Simulation summary

| compound | space group | system | theory | remark | E_vac − E_VBM [eV] | experiment |
|---|---|---|---|---|---|---|
| CZTS (110) surface | No. 82 | CuSnS2 termination above S, from the bulk band edges | HSE06 | - | 5.60 | Cu2ZnSnS4 (I-4): ionisation energy = 5.28 eV (single crystal, XPS) |
| NaP15 | P-1 | (1-10) surface, ending in half a plane of Na over P, from the bulk band edges | r2SCAN+rVV10 | - | 4.96 | - |
| Ca5As4P4 | C2/m | (110) surface, ending in half a plane of Ca over As, from the bulk band edges | r2SCAN | - | 3.55 | - |
| In2SeTe3Zn (001) surface | No. 1 | half a layer of In termination above Te, from the bulk band edges | r2SCAN+rVV10 | - | 5.40 | - |
| CoSeO4·5H2O | P-1 | (01-1) surface, ending in H (out of OH3) over H (out of OH), O, half a plane of O, H, H, half a plane of O, O (out of OH), SeH, OH2 (out of OH3) and H, from the bulk band edges | HSE06 | - | 6.86 | - |
| Se2Te (100) surface | No. 12 | Se termination above Te, from the bulk band edges | r2SCAN+rVV10 | - | 5.14 | - |
| Li3SrMnN3 (lithium strontium manganese nitride) | No. 148 | (10-14)-oriented surface, Li (out of LiN) termination above N (out of LiN) and Li, from the bulk band edges | r2SCAN | - | 2.90 | - |
| BaBiClO2 (101) surface | No. 63 | O termination above BaBiCl, from the bulk band edges | r2SCAN | - | 5.11 | - |
| ordered CuGa0.5Al0.5Se2 (101) surface | No. 82 | Cu termination above Se, Cu, Se and Ga, from the bulk band edges | HSE06 | - | 5.64 | - |
| Zr3Pd4Bi2Sb2 (zirconium palladium bismuth antimonide) | No. 121 | (001)-oriented surface, half a layer of ZrBi2 termination above 2 Pd, from the bulk band edges | r2SCAN | - | 4.27 | - |
| C26H28CdN4O8 (-111) surface | No. 2 | H termination above H (out of C3H), C, HO (out of H2O2N), H (out of CH3), CH2 (out of CH3), H, HO, HON (out of H2O2N), CH, H, CH2, 3 C (out of C3H), N, C3H and 3 C, from the bulk band edges | r2SCAN+rVV10 | - | 5.34 | - |
| BaMo2O2(P2O7)2 | P21/c | (010) surface, ending in half a plane of O over half a plane of O, MoP, O, O, O, O, P, O, O, Ba, O, O, P, O, O, O, O, MoP, 2 O, 2 O and MoP, from the bulk band edges | HSE06 | - | 7.84 | - |
| CsH3O6P2 (110) surface | No. 2 | P termination above CsO, from the bulk band edges | r2SCAN | - | 6.28 | - |
| hexagonal gadolinium indate (10-10) surface | - | O termination above GdInO, O and GdInO3, from the bulk band edges | r2SCAN | - | 5.42 | - |
| TlPrTe2 | R-3m | (10-110) surface, ending in Te over TlPr, from the bulk band edges | HSE06 | 4f levels left out | 4.36 | - |
| LuAP (121) surface | No. 74 | 2 O termination above O, from the bulk band edges | HSE06 | - | 7.83 | - |
| K2Mn3S4 (potassium manganese sulfide) | No. 13 | (100)-oriented surface, half a layer of K termination above 2 S, from the bulk band edges | HSE06 | - | 3.06 | - |
| La2Zn2O5 (lanthanum zinc oxide) | No. 62 | (010)-oriented surface, O termination above La, from the bulk band edges | HSE06 | - | 3.89 | - |
| Sr2CoSi2O7 | P-421m | (100) surface, ending in O over Sr, from the bulk band edges | HSE06 | - | 6.44 | - |
| Cs4B9S9 | P-1 | (001) surface, ending in Cs over S and Cs, from the bulk band edges | r2SCAN | - | 4.63 | - |
| KCa(NH2)3 | P21/c | (010) surface, ending in H over KNH3, from the bulk band edges | r2SCAN | - | 3.73 | - |
| Ir3Si7 (iridium silicide) | No. 229 | (111)-oriented surface, half a layer of Si termination above Ir3Si3, from the bulk band edges | r2SCAN | - | 4.77 | - |
| Gd2HfO5 (gadolinium hafnium oxide) | No. 63 | (100)-oriented surface, Gd2HfO5 termination above Gd2HfO5, from the bulk band edges | r2SCAN | - | 5.36 | - |
| stannite Cu2SiTe4Zn (001) surface | No. 121 | half a layer of Cu termination above 2 Te, from the bulk band edges | r2SCAN+rVV10 | - | 4.46 | - |
| K3Ta2AsS11 | Cc | (110) surface, ending in S over KAsS, from the bulk band edges | HSE06 | - | 5.97 | - |
| AgNiF3 (silver nickel fluoride) | No. 63 | (001)-oriented surface, F termination above Ni, from the bulk band edges | r2SCAN+U | - | 6.84 | - |
| ZnAl2Se2S2 | C2 | (100) surface, ending in Se (out of SeS) over S (out of SeS) and ZnAl2, from the bulk band edges | HSE06 | - | 7.59 | - |
| CuMg5O6 (copper magnesium oxide) | No. 12 | (131)-oriented surface, CuMg5O6 termination above CuMg5O6, from the bulk band edges | HSE06 | - | 5.48 | - |
| CoDy2O14S2Te2 (001) surface | No. 2 | Dy termination above O, from the bulk band edges | HSE06 | 4f levels left out | 7.54 | - |
| strontium metasilicate (001) surface | No. 19 | O termination above Sr, from the bulk band edges | HSE06 | - | 6.83 | - |
| calcium ferrite-type strontium scandate (001) surface | - | O termination above SrO, from the bulk band edges | HSE06 | - | 6.36 | - |
| Cu3PS2Se2 (010) surface | No. 31 | Cu2S2 termination above CuPSe, from the bulk band edges | HSE06 | - | 5.43 | - |